Computed values

N substituting for O in a TiN(001)/monoclinic HfO2(010)/TiN(001) stack carrying 3.7 extra O atoms per nm², in monoclinic HfO2, 7.3 Å from the outermost electrode layer at interface 1, site with 3 Hf nearest neighbours, areal density 9.4×10¹³ cm⁻² / LAK (remark: one site in one model; not checked against measurements) / formation energy at the electrode's Fermi level (against N2 molecules and O2 molecules) 4.10 eV